compound	symmetry	method	rigidity modulus [GPa]	E [GPa]	Poisson's ratio (μ)	density ρ [g/cm^3]	B [GPa]	universal elastic anisotropy index
zinc nickel chromium oxide (ZnNiCr4O8)	Cm	r²SCAN+U	56.4	154	0.37	5.28	197	1.8
S2SeSr3	P-3m1	r²SCAN+rVV10	34.2	84.1	0.23	3.98	51.7	0.60
Ag2Cr3S8Sb	R-3m	DFT (r2SCAN)	32.4	86.1	0.33	4.53	83.0	0.45
yttrium iron oxide (Y2Fe2O7)	Fd-3m	r²SCAN+U	71.0	189	0.33	5.30	187	0.29
Tb-Mn compound TbMn2	Cmcm	DFT (r2SCAN)	40.0	96.2	0.20	7.57	53.5	0.11
Ti-Ta-Bi compound Ti8TaBi2	C2/m	DFT (r2SCAN)	54.6	141	0.29	7.99	111	0.72
Ir-Pd-Ga compound IrPdGa2	P4/mmm	DFT (r2SCAN)	54.6	149	0.37	12.8	190	0.91
Zr-Cu-In compound ZrCu9In2	R-3m	DFT (r2SCAN)	46.1	124	0.35	8.82	135	0.24